Calculated properties

crystal & space group & system & functional & remark & result \\
\hline
Al3Y & P6_3/mmc & point defect Y_Al & r2SCAN meta-GGA & - & point-defect relaxation volume from a 96-site supercell calculation 15.7 Å³; Bader charge on the Y antisite 1.13 e \\
amorphous In-Zn oxide (In:Zn = 5:1) & - & O atom (bonded to 3 In; 3.10 Å from the defect) at interstitial H (charge -1; as a hydroxyl; nearest metals In at 2.6 Å, In at 2.7 Å, In at 2.8 Å, In at 2.9 Å and In at 2.9 Å) & r2SCAN meta-GGA & such values missed their lab check; a learned potential made the glass; it may ionize in a larger cell; metals trap two of the electrons, and in HSE06 such forms are almost never as stable as charge +1; includes a lasting rearrangement of the glass & ¹⁷O quadrupolar coupling constant C_Q 4.08 MHz; electric-field-gradient (EFG) asymmetry η 0.18 \\
tin-doped HfO2, orthorhombic, space group Pbcn (No. 60), 25% cation-site doping & - & stress-free, one quasi-random Hf24Sn8O64 cell & HSE06 on r2SCAN+rVV10 geometries & not checked against measurements & computed band gap Eg (counting any defect levels) 5.54 eV \\
nitrogen incorporated in place of oxygen in an amorphous oxide of In, Ga and Zn in the atomic ratio 2:2:1 & - & at an O site originally bonded to Ga at 1.83 Å, Ga at 1.99 Å, In at 2.14 Å & HSE06 (relaxed in HSE06) & a learned potential made the glass; not checked against measurements, and a related check on crystals missed; one site in one model & effective electron correlation energy (U) 0.66 eV \\
TiO2 (structure type: anatase) & - & (112) film at -1% biaxial strain, space group C2/c, the ideal anatase cell's axes a ≤ b, single domain at 0 K and fixed strain & r2SCAN+rVV10 with PBEsol's Born charges and ε∞ & this method missed its lab check & mean static dielectric constant ε0 45.8; static out-of-plane permittivity 52.4; εs along a 55.2; b-axis static dielectric constant 55.2; static permittivity εc 27.2 \\
rhombohedral LaAlO3 & R-3c & interstitial H next to interstitial H, in its lowest form at each charge & r2SCAN meta-GGA & rough, as the host's stress is far from linear; not checked against measurements & defect relaxation volume for q = 0 7.9 Å³; slope of the defect formation energy versus biaxial strain in the (001) plane (tensile positive) for charge state 0 -84 meV/%; rate of change of the formation energy with uniaxial-stress tensile strain along [100], q = 0, lowest value over orientations -78 meV/%; rate of change of the formation energy with uniaxial-stress tensile strain along [100], q = 0, highest value over orientations 28 meV/% \\
Al8Mo3 & C2/m & point defect Mo_Al, the 4i Al site whose nearest neighbor is Al at 2.65 Å, cell with β = 101° & LAK + defect scattering theory & not checked against measurements; only the initial slope, as a whole at.% may add far less & direction-averaged residual resistivity per atomic percent in the dilute limit 4570 μΩ cm per at.% \\
bare a-InGaZnO4 surface & - & C atom (bonded to H and 2 C; one of 6 alike) of intact adsorbed MgCp2, coverage 0.86 per nm² & PBEsol ΔSCF on r2SCAN+rVV10 geometries & its lab check passed, but had no case like this; one small patch, and a learned potential made the glass; partly dissociated, with a bond stretched by over 18%; at best metastable, as a reacted form is lower & C 1s BE (vs. E_vac of the adsorbate-free surface, one-point calibration to experiment) 289.58 eV \\